Relaxed structures from a DFT study of these cases:
- a regular As-As bond with added 2 F near the interface of Al2O3 on As-terminated GaAs(001)
- a regular As-As bond near the interface of Al2O3 on As-terminated GaAs(001)

They can include metastable forms and reference structures, such as a clean host or a free molecule. Learned potentials proposed many of the starting structures, and made any amorphous part.

A periodic cell (Al56As56F2Ga48H4O78), relaxed in r2SCAN:
244
Lattice="11.3358 0 0 0 11.3358 0 -0.0883 -0.3394 31.3893" pbc="T T T"
As 9.624 3.478 0.056
As 3.627 3.54 0.269
As 1.126 6.548 0.264
As 7.536 7.315 0.306
As 0.866 0.406 0.372
H 0.06 5.49 0.501
As 10.312 10.031 0.545
As 4.849 10.159 0.74
As 6.558 0.597 0.914
Ga 8.576 5.293 1.394
Ga 11.167 2.524 1.616
Ga 5.377 2.69 1.744
Ga 2.704 5.288 1.688
Ga 0.031 8.086 1.798
Ga 5.899 8.19 1.872
Ga 2.75 11.032 1.877
Ga 8.572 10.954 2.069
As 7.071 3.985 2.996
As 4.238 6.755 3.042
As 1.316 3.865 3.147
As 9.841 6.694 3.114
As 1.439 9.497 3.242
As 4.121 1.18 3.275
As 9.937 1.173 3.286
As 7.145 9.553 3.446
Ga 5.652 5.344 4.484
Ga 11.273 5.311 4.547
Ga 8.414 2.589 4.561
Ga 2.871 8.089 4.604
Ga 0.004 10.986 4.619
Ga 5.606 11.056 4.649
Ga 2.714 2.563 4.671
Ga 8.553 8.06 4.706
As 7.054 1.138 6.011
As 9.855 3.943 6.017
As 4.231 3.97 5.985
As 1.399 6.7 5.986
As 7.031 6.7 6.033
As 4.217 9.579 6.023
As 9.942 9.566 6.044
As 1.373 1.073 6.063
Ga 5.631 2.548 7.412
Ga 11.267 2.497 7.428
Ga 2.816 5.34 7.437
Ga 0.026 8.143 7.421
Ga 5.649 8.176 7.426
Ga 8.483 11.014 7.406
Ga 8.458 5.325 7.46
Ga 2.81 10.999 7.454
As 4.242 1.11 8.83
As 1.382 3.905 8.83
As 9.905 6.759 8.829
As 7.072 9.598 8.833
As 9.872 1.085 8.862
As 7.043 3.92 8.871
As 4.227 6.773 8.852
As 1.403 9.563 8.854
Ga 2.818 2.512 10.249
Ga 11.299 5.323 10.239
Ga 8.492 8.173 10.245
Ga 5.672 11.046 10.243
Ga 11.293 10.964 10.243
Ga 8.459 2.508 10.284
Ga 5.655 5.374 10.266
Ga 2.82 8.177 10.282
As 1.394 1.054 11.614
As 4.262 9.624 11.646
As 7.075 1.089 11.724
As 4.229 3.966 11.663
As 9.845 3.97 11.68
As 1.39 6.723 11.656
As 7.095 6.766 11.691
As 9.871 9.575 11.693
Ga 11.269 2.464 12.951
Ga 5.695 2.614 13.07
Ga 2.824 5.367 13.113
Ga 11.25 8.071 13.051
Ga 5.71 8.249 13.051
Ga 2.822 11.011 13.051
Ga 8.45 5.36 13.208
Ga 8.489 10.993 13.165
As 4.257 1.169 14.436
As 1.342 3.837 14.363
As 1.412 9.465 14.367
As 9.94 1.131 14.473
As 4.324 6.848 14.466
As 9.909 6.754 14.641
As 7.067 9.562 14.598
As 7.035 3.935 14.656
Ga 0.028 10.897 15.728
Ga 2.978 2.776 15.829
Ga 5.716 -0.17 15.889
Ga 11.225 5.069 15.895
Ga 2.842 8.175 15.89
Ga 8.534 2.474 16.046
Ga 5.561 5.423 16.038
Ga 8.568 8.251 16.134
As 2.071 0.587 16.839
As 1.894 6.12 16.956
As 3.812 10.143 17.171
As 9.588 10.216 17.153
As 3.727 4.456 17.425
As 7.035 1.105 17.506
As 10.142 3.597 17.466
As 7.113 6.734 17.537
H 5.93 2.189 17.618
H 1.49 6.443 18.366
F 1.219 0.638 18.585
Al 8.738 5.214 18.603
F 3.972 7.364 18.662
Al 10.002 9.893 19.454
Al 4.269 10.258 19.624
O 9.79 6.092 19.705
Al 6.386 7.431 19.777
O 10.837 8.373 19.926
O 5.316 0.341 20.113
O 8.209 4.33 20.149
O 8.359 10.17 20.11
O 5.186 8.837 20.229
O 2.552 10.294 20.159
O 2.718 1.999 20.275
O 2.06 7.473 20.293
Al 7.231 0.143 20.394
Al 1.439 0.577 20.436
Al 3.888 7.499 20.398
Al 1.14 9.063 20.416
O 5.47 3.279 20.456
O 0.01 10.666 20.493
O 8.23 1.613 20.59
Al 4.427 1.835 20.611
O 5.236 6.26 20.558
O 0.244 1.981 20.701
O 0.36 4.614 20.674
Al 7.236 3.095 20.842
O 2.859 4.709 20.849
O 7.802 7.747 20.762
Al 1.527 5.902 20.888
Al 9.606 7.423 20.914
Al 1.543 3.266 20.991
Al 9.895 4.753 20.956
Al 4.614 4.749 21.201
Al 9.963 1.672 21.336
Al 7.866 9.223 21.853
O 9.664 3.279 22.107
O 9.744 6.062 22.185
O 9.596 8.917 22.155
O 1.025 9.062 22.189
O 7.199 10.911 22.162
O 1.78 0.606 22.299
O 3.72 7.698 22.258
O 4.383 1.691 22.373
Al 10.912 10.141 22.405
O 10.096 0.414 22.543
O 6.993 2.906 22.62
O 1.303 6.361 22.594
O 1.504 3.436 22.93
O 4.845 4.501 22.909
O 4.158 10.212 22.946
Al 3.41 0.356 23.045
Al 2.093 7.928 22.967
O 6.695 8.476 23.105
Al 4.934 8.723 23.081
Al 5.423 2.613 23.468
Al 8.545 3.055 23.458
Al 1.349 1.782 23.591
Al 7.493 0.213 23.799
Al 1.321 5.045 23.761
Al 9.544 5.923 23.907
O 11.194 10.345 24.204
O 8.605 1.548 24.285
O 5.977 0.91 24.387
O 8.494 4.508 24.397
O 2.738 1.1 24.519
O 8.745 7.376 24.453
Al 10.03 0.411 24.557
O -0.044 1.807 24.619
Al 4.609 5.044 24.636
O 2.773 5.577 24.641
O 2.095 8.525 24.643
O 8.645 10.406 24.589
O 11.092 5.345 24.679
Al 6.744 7.638 24.76
O 4.926 8.163 24.798
O 4.936 3.296 24.986
O 6.289 5.913 25.041
Al 9.11 8.871 25.338
Al 0.792 9.531 25.395
Al 3.567 8.901 25.71
Al 7.504 4.888 25.865
Al 5.562 0.31 26.005
O 4.199 10.527 25.966
Al 2.81 0.525 26.212
O 7.542 8.498 26.24
O 10.729 8.73 26.273
Al -0.029 1.994 26.395
Al 2.742 5.992 26.423
O 10.275 0.539 26.522
O 4.172 5.021 26.537
Al 10.812 5.114 26.5
O 1.783 10.429 26.457
O 8.993 5.626 26.634
O 1.696 1.908 26.83
Al 4.732 3.353 26.751
O 6.948 0.007 26.93
O 4.432 1.47 26.854
O 3.189 7.666 26.941
O 10.601 3.465 27.001
O 6.564 3.812 26.976
O 1.13 5.594 26.981
Al 7.688 8.393 27.966
Al 11.108 8.683 28.084
Al 10.315 0.321 28.285
O 3.769 3.136 28.436
Al 8.83 5.665 28.412
O 7.405 6.732 28.491
Al 6.927 0.12 28.644
Al 1.704 2.356 28.58
O 9.391 8.588 28.594
Al 6.815 3.56 28.746
O 10.546 5.517 28.699
O 1.041 7.623 28.662
Al 2.955 7.714 28.738
O 0.153 10.33 28.693
Al 4.431 1.38 28.754
O 11.196 1.766 28.763
O 8.479 4.027 28.901
Al 1.04 5.74 28.909
O 5.13 -0.248 29.016
O 6.233 1.916 28.989
O 8.783 0.006 29.114
O 2.645 0.885 29.073
Al 10.537 3.538 29.077
O 2.908 5.897 29.052
O 1.063 3.897 29.167
O 7.097 9.518 29.219
O 4.83 7.784 29.291
O 5.662 4.853 29.407
O 2.931 9.424 29.374
Al 1.731 10.736 29.536
Al 3.903 4.489 29.622
Al 6.097 6.566 29.739
Al 4.743 9.537 29.742
Al 8.793 9.71 29.937
H 6.849 0.42 30.849

A periodic cell (Al56As56F2Ga48H4O78), relaxed in r2SCAN:
244
Lattice="11.3358 0 0 0 11.3358 0 -0.0883 -0.3394 31.3893" pbc="T T T"
As 9.628 3.469 0.057
As 3.637 3.533 0.269
As 1.13 6.54 0.269
As 7.54 7.307 0.302
As 0.872 0.398 0.376
H 0.065 5.482 0.509
As 10.317 10.022 0.544
As 4.857 10.148 0.737
As 6.565 0.587 0.919
Ga 8.582 5.284 1.397
Ga 11.173 2.515 1.62
Ga 2.712 5.277 1.693
Ga 5.384 2.679 1.752
Ga 0.038 8.078 1.807
Ga 5.906 8.18 1.874
Ga 2.759 11.018 1.879
Ga 8.582 10.943 2.076
As 7.082 3.974 3.003
As 4.249 6.741 3.05
As 9.849 6.681 3.118
As 1.326 3.851 3.152
As 4.13 1.163 3.279
As 9.948 1.161 3.294
As 1.449 9.487 3.25
As 7.155 9.537 3.448
Ga 5.664 5.33 4.498
Ga 8.427 2.577 4.573
Ga 11.283 5.297 4.553
Ga 2.883 8.077 4.613
Ga 0.016 10.975 4.635
Ga 2.723 2.542 4.677
Ga 8.562 8.045 4.713
Ga 5.62 11.04 4.654
As 7.07 1.118 6.019
As 4.248 3.939 5.989
As 9.871 3.93 6.029
As 1.411 6.683 5.99
As 7.048 6.683 6.049
As 4.236 9.564 6.032
As 1.385 1.063 6.084
As 9.952 9.546 6.053
Ga 5.654 2.526 7.429
Ga 2.824 5.303 7.43
Ga 0.039 8.126 7.431
Ga 5.666 8.16 7.443
Ga 8.498 10.995 7.418
Ga 11.276 2.488 7.455
Ga 8.478 5.309 7.481
Ga 2.836 10.987 7.467
As 4.247 6.716 8.833
As 4.264 1.099 8.856
As 9.881 1.065 8.881
As 1.392 3.899 8.858
As 7.079 3.883 8.891
As 9.928 6.741 8.853
As 1.425 9.547 8.852
As 7.089 9.587 8.854
Ga 2.827 8.108 10.237
Ga -0.005 10.961 10.248
Ga 2.832 2.502 10.273
Ga 8.479 2.473 10.338
Ga -0.027 5.309 10.29
Ga 5.679 5.335 10.266
Ga 8.523 8.167 10.263
Ga 5.694 11.035 10.277
As 1.422 1.043 11.641
As 4.268 9.531 11.58
As 9.893 3.915 11.745
As 4.238 3.964 11.689
As 1.402 6.733 11.692
As 7.124 6.725 11.673
As 9.923 9.575 11.695
As 7.08 1.077 11.803
Ga 5.741 8.218 13.007
Ga 2.823 10.88 12.979
Ga 0.009 2.436 13.066
Ga 5.661 2.626 13.15
Ga 2.866 5.403 13.136
Ga 11.291 8.108 13.111
Ga 8.45 5.32 13.211
Ga 8.591 11 13.194
As 4.386 0.869 14.329
As 1.462 3.859 14.437
As 4.331 6.906 14.478
As 7.204 9.45 14.507
As 1.348 9.565 14.482
As 9.999 1.133 14.59
As 9.931 6.705 14.612
As 7.003 3.961 14.714
Ga 5.969 11.039 15.831
Ga 11.277 5.113 15.898
Ga 2.906 8.338 15.875
Ga 8.563 2.525 16.065
Ga 5.539 5.5 16.072
Ga 8.575 8.129 16.103
Ga -0.016 10.925 16.055
As 2.728 0.745 16.157
Ga 2.878 3.095 16.287
As 1.839 6.372 16.955
As 9.389 10.104 17.149
As 4.058 10.208 17.135
As 7.071 1.13 17.478
H 5.918 2.171 17.512
As 10.183 3.652 17.474
As 3.682 4.842 17.645
As 7.101 6.732 17.564
F 0.774 0.094 17.748
H 1.335 6.764 18.314
Al 8.741 5.228 18.603
F 3.939 7.604 18.679
Al 9.976 9.898 19.415
Al 4.286 10.284 19.584
O 9.782 6.107 19.715
Al 6.376 7.473 19.792
O 10.821 8.389 19.924
O 5.322 0.368 20.118
O 8.204 4.337 20.144
O 2.535 10.341 20.095
O 2.684 1.954 20.213
O 8.362 10.185 20.153
O 2.051 7.477 20.306
O 5.206 8.891 20.296
Al 7.219 0.151 20.41
O 5.449 3.297 20.436
Al 3.877 7.569 20.421
Al 1.123 9.076 20.379
O 0.016 10.683 20.44
Al 1.439 0.551 20.507
O 5.187 6.295 20.524
O 8.219 1.622 20.582
Al 4.407 1.846 20.586
O 0.242 1.959 20.645
O 0.351 4.615 20.664
Al 7.22 3.102 20.82
O 7.794 7.755 20.778
O 2.839 4.682 20.865
Al 1.522 5.899 20.892
Al 9.597 7.434 20.921
Al 1.523 3.259 20.968
Al 9.886 4.761 20.954
Al 4.598 4.771 21.185
Al 9.956 1.67 21.31
Al 7.864 9.241 21.86
O 9.673 3.275 22.094
O 9.738 6.064 22.189
O 9.594 8.915 22.17
O 1.029 9.095 22.161
O 7.185 10.928 22.178
O 1.78 0.621 22.321
O 3.709 7.727 22.268
O 4.355 1.734 22.355
Al 10.9 10.139 22.406
O 10.111 0.421 22.525
O 6.986 2.92 22.601
O 1.292 6.372 22.593
O 1.479 3.438 22.921
O 4.849 4.532 22.895
Al 2.075 7.947 22.958
O 4.149 10.239 22.951
Al 3.423 0.39 23.063
O 6.691 8.495 23.116
Al 4.931 8.752 23.083
Al 5.414 2.647 23.448
Al 8.542 3.062 23.439
Al 1.344 1.799 23.612
Al 7.48 0.226 23.808
Al 1.308 5.051 23.758
Al 9.535 5.93 23.911
O 11.184 10.348 24.202
O 8.603 1.556 24.27
O 5.96 0.931 24.381
O 8.483 4.511 24.386
O 2.741 1.129 24.529
O 8.739 7.384 24.458
Al 10.024 0.418 24.56
O -0.052 1.809 24.632
Al 4.602 5.064 24.629
O 2.763 5.579 24.635
O 2.078 8.533 24.635
O 8.639 10.418 24.59
O 11.084 5.349 24.681
Al 6.731 7.654 24.765
O 4.913 8.181 24.798
O 4.927 3.316 24.974
O 6.282 5.926 25.039
Al 9.103 8.88 25.339
Al 0.781 9.536 25.397
Al 3.549 8.92 25.71
Al 7.496 4.894 25.858
Al 5.556 0.329 26.003
O 4.196 10.544 25.965
Al 2.808 0.537 26.218
O 7.534 8.511 26.242
O 10.721 8.737 26.277
Al -0.038 1.994 26.411
Al 2.733 6.001 26.418
O 1.788 10.431 26.447
O 10.266 0.536 26.525
O 4.166 5.035 26.532
Al 10.806 5.119 26.504
O 8.984 5.628 26.629
Al 4.724 3.367 26.743
O 1.69 1.914 26.831
O 6.945 0.027 26.925
O 4.429 1.487 26.853
O 3.177 7.676 26.937
O 10.591 3.47 27.003
O 6.557 3.818 26.97
O 1.126 5.598 26.981
Al 7.682 8.397 27.967
Al 11.102 8.685 28.09
Al 10.31 0.318 28.289
O 3.756 3.145 28.434
Al 8.824 5.668 28.408
O 7.4 6.735 28.486
Al 6.924 0.128 28.641
Al 1.707 2.365 28.58
O 9.384 8.593 28.597
Al 6.809 3.567 28.742
O 10.54 5.524 28.691
O 1.036 7.627 28.666
Al 2.953 7.718 28.736
O 0.155 10.333 28.691
Al 4.429 1.39 28.756
O 11.193 1.768 28.752
O 8.474 4.032 28.901
Al 1.036 5.745 28.911
O 5.128 -0.24 29.012
O 6.229 1.924 28.99
O 8.778 0.006 29.116
O 2.643 0.888 29.068
Al 10.531 3.54 29.076
O 2.905 5.902 29.053
O 1.056 3.901 29.167
O 7.087 9.521 29.217
O 4.829 7.786 29.285
O 5.657 4.857 29.402
O 2.933 9.429 29.371
Al 1.732 10.738 29.538
Al 3.899 4.495 29.625
Al 6.094 6.569 29.737
Al 4.749 9.54 29.737
Al 8.783 9.71 29.945
H 6.856 0.413 30.854

A periodic cell (Al56As56F2Ga48H4O78), relaxed in r2SCAN:
244
Lattice="11.3358 0 0 0 11.3358 0 -0.0883 -0.3394 31.3893" pbc="T T T"
As 9.61 3.484 0.074
As 3.63 3.55 0.272
As 1.123 6.555 0.277
As 7.529 7.315 0.318
As 0.858 0.41 0.384
H 0.055 5.497 0.504
As 10.303 10.034 0.548
As 4.842 10.161 0.752
As 6.551 0.6 0.926
Ga 8.563 5.296 1.404
Ga 11.157 2.523 1.623
Ga 2.697 5.287 1.696
Ga 5.371 2.693 1.752
Ga 0.021 8.09 1.807
Ga 5.89 8.187 1.877
Ga 2.741 11.033 1.887
Ga 8.563 10.952 2.074
As 7.063 3.985 3.007
As 4.229 6.753 3.049
As 9.831 6.695 3.121
As 1.308 3.862 3.151
As 4.114 1.181 3.282
As 9.929 1.17 3.291
As 1.429 9.498 3.251
As 7.135 9.548 3.448
Ga 5.641 5.341 4.491
Ga 11.264 5.308 4.547
Ga 8.408 2.584 4.565
Ga 2.86 8.085 4.607
Ga -0.007 10.986 4.627
Ga 5.598 11.05 4.649
Ga 2.704 2.561 4.674
Ga 8.54 8.058 4.71
As 7.051 1.126 6.008
As 9.85 3.939 6.019
As 4.218 3.966 5.99
As 1.39 6.694 5.987
As 7.02 6.697 6.037
As 4.208 9.574 6.025
As 9.927 9.563 6.047
As 1.366 1.072 6.07
Ga 5.623 2.532 7.397
Ga 11.264 2.5 7.433
Ga 2.803 5.335 7.442
Ga 0.013 8.139 7.413
Ga 5.634 8.167 7.43
Ga 8.472 11.007 7.415
Ga 8.449 5.319 7.456
Ga 2.801 10.991 7.455
As 4.24 1.1 8.823
As 1.374 3.906 8.846
As 9.897 6.754 8.823
As 1.389 9.552 8.848
As 7.054 9.588 8.84
As 9.873 1.08 8.861
As 7.032 3.901 8.852
As 4.21 6.768 8.858
Ga 2.827 2.503 10.243
Ga 5.635 5.338 10.242
Ga 11.29 5.337 10.249
Ga 8.482 8.159 10.236
Ga 11.301 10.965 10.24
Ga 8.453 2.502 10.265
Ga 2.789 8.166 10.287
Ga 5.644 11.027 10.251
As 1.431 1.03 11.608
As 7.07 1.083 11.698
As 4.223 3.955 11.671
As 9.832 3.966 11.669
As 1.376 6.722 11.693
As 7.087 6.716 11.653
As 4.207 9.62 11.659
As 9.872 9.563 11.675
Ga -0.009 2.492 12.883
Ga 5.639 8.154 12.961
Ga 5.687 2.576 13.058
Ga 2.802 5.333 13.14
Ga 11.254 8.111 13.081
Ga 2.817 11.016 13.142
Ga 8.483 10.984 13.114
Ga 8.439 5.348 13.208
As 9.995 1.135 14.362
As 1.343 3.795 14.385
As 4.268 1.218 14.467
As 4.286 6.835 14.477
As 1.333 9.517 14.476
As 6.992 9.496 14.45
As 9.889 6.766 14.638
As 6.998 3.926 14.651
Ga 5.58 10.987 15.784
Ga 0.077 11.111 15.843
Ga 8.692 2.572 15.861
Ga 11.234 5.082 15.878
Ga 2.829 8.204 15.917
Ga 2.778 2.534 15.954
Ga 8.377 8.182 16.025
Ga 5.471 5.366 16.059
As 7.661 0.53 16.922
As 1.889 6.109 16.953
As 9.465 10.139 17.125
As 3.7 10.226 17.194
As 1.842 0.652 17.368
As 3.641 4.377 17.409
As 10.143 3.615 17.46
As 7.04 6.706 17.533
H 7.431 0.867 18.377
H 1.448 6.411 18.357
Al 8.72 5.24 18.592
F 3.921 7.408 18.659
F 9.832 0.74 19.524
Al 9.888 10.221 19.567
Al 4.263 10.267 19.589
O 9.82 6.111 19.662
Al 6.35 7.448 19.784
O 10.706 8.555 19.813
O 5.312 0.353 20.114
O 8.174 4.376 20.127
O 5.171 8.855 20.231
O 8.181 10.189 20.21
O 2.573 10.298 20.19
O 2.748 1.989 20.314
O 1.993 7.481 20.27
Al 3.838 7.537 20.389
Al 1.08 9.077 20.398
O 5.423 3.338 20.485
Al 1.521 0.567 20.578
Al 4.446 1.857 20.648
O 5.187 6.291 20.556
O 0.13 10.667 20.559
Al 7.079 0.126 20.69
O 7.913 1.641 20.681
O 0.347 4.609 20.672
O 7.785 7.721 20.745
O 0.343 1.971 20.776
O 2.831 4.723 20.845
Al 9.596 7.477 20.826
Al 7.173 3.197 20.907
Al 9.885 4.761 20.932
Al 1.497 5.907 20.891
Al 1.557 3.28 21.009
Al 9.951 1.589 21.136
Al 4.568 4.792 21.226
Al 7.838 9.175 21.882
O 9.624 3.224 21.979
O 9.747 6.083 22.144
O 9.582 8.922 22.134
O 3.686 7.727 22.247
O 0.971 9.004 22.185
O 1.862 0.582 22.383
O 4.449 1.686 22.405
Al 10.906 10.141 22.406
O 7.126 10.833 22.354
O 10.053 0.407 22.477
O 1.316 6.353 22.602
O 6.973 3.051 22.696
O 4.792 4.551 22.935
O 1.546 3.453 22.955
Al 2.071 7.931 22.982
O 4.209 10.209 23.034
Al 3.488 0.367 23.133
O 6.681 8.378 23.099
Al 4.932 8.69 23.096
Al 8.588 3.049 23.409
Al 5.426 2.665 23.511
Al 1.394 1.8 23.611
Al 1.348 5.054 23.778
Al 7.486 0.214 23.929
Al 9.572 5.939 23.871
O 11.212 10.378 24.186
O 8.616 1.56 24.282
O 8.572 4.497 24.385
Al 10.045 0.43 24.522
O 5.973 0.957 24.459
O 8.77 7.378 24.457
O 2.782 1.148 24.57
O -0.03 1.819 24.6
O 2.1 8.561 24.649
O 8.676 10.415 24.646
Al 4.601 5.079 24.668
O 11.114 5.366 24.67
O 2.772 5.613 24.681
Al 6.76 7.604 24.767
O 4.928 8.121 24.814
O 4.886 3.326 25.012
O 6.321 5.883 25.043
Al 9.12 8.864 25.362
Al 0.796 9.569 25.397
Al 3.584 8.893 25.71
Al 7.547 4.858 25.846
O 4.183 10.524 26.004
Al 5.534 0.319 26.052
O 7.542 8.485 26.242
Al 2.798 0.554 26.254
O 10.743 8.748 26.274
Al -0.032 2.018 26.375
O 10.279 0.571 26.523
Al 10.815 5.123 26.477
Al 2.736 6.008 26.463
O 1.742 10.487 26.477
O 4.184 5.06 26.573
O 9.005 5.632 26.641
O 1.681 1.943 26.849
Al 4.726 3.379 26.774
O 6.937 -0.005 26.944
O 4.419 1.482 26.889
O 10.604 3.482 26.999
O 6.577 3.808 26.97
O 1.115 5.614 27.002
O 3.174 7.69 26.958
Al 7.683 8.406 27.972
Al 11.11 8.707 28.086
Al 10.31 0.349 28.283
Al 8.831 5.675 28.417
O 3.779 3.16 28.45
O 7.41 6.747 28.504
Al 1.667 2.368 28.602
O 9.39 8.611 28.586
Al 6.923 0.134 28.659
Al 6.817 3.571 28.745
O 1.032 7.643 28.68
O 0.142 10.353 28.707
Al 4.423 1.405 28.782
O 11.178 1.79 28.798
O 10.534 5.53 28.751
Al 2.945 7.734 28.753
O 8.482 4.034 28.904
Al 1.025 5.758 28.927
O 5.124 -0.228 29.039
O 6.235 1.928 29.001
O 8.779 0.028 29.115
O 2.63 0.906 29.084
Al 10.523 3.563 29.104
O 2.9 5.915 29.057
O 1.054 3.916 29.19
O 7.097 9.531 29.229
O 4.826 7.8 29.301
O 5.666 4.867 29.408
O 2.924 9.444 29.387
Al 1.721 10.753 29.546
Al 3.904 4.512 29.628
Al 6.097 6.581 29.744
Al 4.735 9.553 29.753
Al 8.799 9.732 29.93
H 6.845 0.421 30.862

A periodic cell (Al56As56F2Ga48H4O78), relaxed in r2SCAN:
244
Lattice="11.3358 0 0 0 11.3358 0 -0.0883 -0.3394 31.3893" pbc="T T T"
As 9.627 3.48 0.061
As 3.63 3.54 0.275
As 1.125 6.548 0.268
As 7.538 7.318 0.312
As 0.868 0.408 0.378
H 0.06 5.491 0.508
As 10.315 10.032 0.553
As 4.85 10.16 0.746
As 6.56 0.598 0.921
Ga 8.578 5.295 1.402
Ga 11.167 2.527 1.626
Ga 2.705 5.288 1.694
Ga 5.378 2.69 1.753
Ga 0.034 8.088 1.806
Ga 5.9 8.191 1.88
Ga 2.751 11.033 1.886
Ga 8.573 10.955 2.079
As 7.072 3.988 3.003
As 9.842 6.697 3.12
As 4.237 6.756 3.05
As 1.317 3.867 3.154
As 4.122 1.182 3.283
As 9.937 1.175 3.295
As 1.439 9.499 3.251
As 7.145 9.553 3.453
Ga 5.652 5.346 4.495
Ga 8.413 2.591 4.571
Ga 11.273 5.315 4.555
Ga 2.87 8.091 4.614
Ga 0.004 10.989 4.632
Ga 2.714 2.564 4.68
Ga 8.553 8.062 4.715
Ga 5.605 11.057 4.658
As 7.051 1.141 6.02
As 9.855 3.948 6.022
As 4.228 3.972 5.995
As 1.396 6.704 5.996
As 7.03 6.703 6.042
As 4.215 9.583 6.032
As 1.375 1.077 6.077
As 9.939 9.568 6.053
Ga 5.624 2.547 7.424
Ga 11.268 2.507 7.437
Ga 2.813 5.343 7.449
Ga 0.024 8.148 7.433
Ga 5.647 8.18 7.437
Ga 8.48 11.017 7.416
Ga 8.459 5.327 7.469
Ga 2.81 10.999 7.472
As 1.377 3.915 8.846
As 9.903 6.763 8.84
As 7.066 9.603 8.844
As 4.239 1.111 8.851
As 9.874 1.09 8.864
As 7.04 3.92 8.874
As 4.22 6.781 8.86
As 1.4 9.563 8.87
Ga 2.803 2.51 10.266
Ga 8.455 2.504 10.283
Ga 11.302 5.341 10.261
Ga 5.647 5.375 10.263
Ga 2.816 8.178 10.305
Ga 8.49 8.179 10.254
Ga 5.668 11.043 10.27
Ga 11.297 10.98 10.252
As 1.386 1.056 11.642
As 7.089 1.089 11.734
As 4.228 3.971 11.659
As 9.836 3.972 11.677
As 1.391 6.73 11.698
As 7.077 6.776 11.689
As 4.239 9.634 11.673
As 9.871 9.585 11.695
Ga 11.247 2.477 12.965
Ga 5.665 2.587 13.059
Ga 2.83 5.346 13.138
Ga 11.278 8.137 13.076
Ga 5.688 8.246 13.06
Ga 2.824 11.034 13.112
Ga 8.444 5.37 13.182
Ga 8.492 10.982 13.183
As 4.251 1.211 14.447
As 1.393 3.762 14.375
As 1.392 9.523 14.45
As 9.988 1.081 14.498
As 4.304 6.851 14.493
As 6.999 3.961 14.62
As 9.882 6.794 14.608
As 7.036 9.566 14.603
Ga 0.038 5.208 15.731
Ga 8.382 2.325 15.874
Ga 2.866 8.238 15.925
Ga 0.143 10.987 15.928
Ga 5.638 11.157 15.879
Ga 2.818 2.514 15.977
Ga 5.483 5.37 16.057
Ga 8.539 8.278 16.137
As 1.934 6.133 16.985
As 9.78 3.935 17.091
As 9.571 10.209 17.148
As 3.735 10.236 17.198
As 1.895 0.635 17.399
As 3.675 4.37 17.423
As 7.003 1.09 17.491
As 7.023 6.788 17.534
H 5.913 2.194 17.581
F 10.765 2.924 18.211
H 1.404 6.384 18.369
Al 8.596 5.353 18.691
F 3.966 7.368 18.685
Al 9.997 9.885 19.431
Al 4.284 10.256 19.591
O 9.792 6.091 19.722
Al 6.372 7.457 19.8
O 10.83 8.374 19.949
O 5.347 0.336 20.119
O 8.229 4.306 20.139
O 8.367 10.158 20.14
O 2.574 10.302 20.19
O 2.735 1.99 20.291
O 2.056 7.478 20.303
O 5.188 8.844 20.257
Al 7.239 0.129 20.424
Al 3.884 7.506 20.414
Al 1.142 9.072 20.404
O 0.05 10.679 20.407
Al 1.489 0.561 20.46
O 5.485 3.275 20.458
O 8.245 1.599 20.584
Al 4.449 1.825 20.612
O 5.239 6.266 20.577
O 0.277 1.957 20.674
O 0.368 4.608 20.663
Al 7.247 3.075 20.841
O 7.808 7.735 20.776
O 2.863 4.706 20.86
Al 1.533 5.9 20.89
Al 9.615 7.427 20.943
Al 1.556 3.261 20.986
Al 9.913 4.745 20.965
Al 4.62 4.746 21.201
Al 9.991 1.652 21.312
Al 7.873 9.218 21.868
O 9.685 3.26 22.091
O 9.75 6.047 22.196
O 9.601 8.906 22.181
O 1.025 9.074 22.182
O 7.208 10.906 22.186
O 1.794 0.601 22.317
O 3.717 7.7 22.269
O 4.404 1.681 22.376
Al 10.915 10.126 22.427
O 10.125 0.401 22.523
O 7.011 2.897 22.618
O 1.3 6.362 22.597
O 1.501 3.435 22.93
O 4.857 4.49 22.909
Al 2.088 7.934 22.967
O 4.163 10.206 22.99
Al 3.427 0.357 23.061
O 6.7 8.469 23.115
Al 4.938 8.717 23.091
Al 5.437 2.613 23.471
Al 8.568 3.042 23.45
Al 1.362 1.783 23.603
Al 7.502 0.206 23.82
Al 1.326 5.045 23.766
Al 9.552 5.914 23.922
O 11.2 10.338 24.217
O 8.627 1.536 24.278
O 5.991 0.912 24.401
O 8.505 4.492 24.394
O 2.754 1.111 24.53
O 8.752 7.369 24.46
Al 10.044 0.403 24.578
O -0.033 1.798 24.629
Al 4.617 5.039 24.637
O 2.782 5.572 24.64
O 2.095 8.522 24.646
O 8.658 10.4 24.602
O 11.101 5.342 24.69
Al 6.749 7.63 24.769
O 4.932 8.15 24.807
O 4.948 3.293 24.99
O 6.3 5.902 25.039
Al 9.117 8.862 25.35
Al 0.799 9.525 25.41
Al 3.573 8.9 25.712
Al 7.512 4.873 25.863
Al 5.569 0.308 26.017
O 4.207 10.525 25.978
Al 2.819 0.527 26.222
O 7.547 8.492 26.247
O 10.736 8.723 26.284
Al -0.02 1.991 26.407
Al 2.752 5.99 26.425
O 10.282 0.534 26.53
O 4.182 5.019 26.537
Al 10.821 5.114 26.517
O 1.79 10.432 26.461
O 8.994 5.619 26.63
O 1.705 1.909 26.838
Al 4.739 3.351 26.755
O 6.957 0.005 26.938
O 4.44 1.47 26.863
O 3.193 7.665 26.944
O 10.605 3.461 27.004
O 6.572 3.805 26.98
O 1.145 5.588 26.986
Al 7.691 8.393 27.975
Al 11.112 8.679 28.097
Al 10.321 0.316 28.295
O 3.772 3.136 28.442
Al 8.833 5.663 28.408
O 7.411 6.731 28.495
Al 1.714 2.358 28.588
O 9.395 8.587 28.602
Al 6.934 0.118 28.653
O 10.553 5.521 28.681
O 1.048 7.621 28.667
Al 2.963 7.713 28.742
O 0.161 10.327 28.7
Al 4.437 1.381 28.764
O 11.203 1.764 28.763
Al 6.822 3.559 28.753
O 8.488 4.027 28.903
Al 1.049 5.739 28.915
O 5.136 -0.248 29.022
O 6.239 1.916 28.997
O 8.789 0.003 29.123
O 2.651 0.883 29.08
Al 10.54 3.534 29.081
O 2.917 5.896 29.058
O 1.064 3.896 29.172
O 7.1 9.517 29.226
O 4.837 7.784 29.294
O 5.67 4.851 29.411
O 2.937 9.423 29.379
Al 1.737 10.735 29.546
Al 3.91 4.489 29.63
Al 6.103 6.566 29.745
Al 4.749 9.537 29.748
Al 8.795 9.707 29.949
H 6.852 0.42 30.857
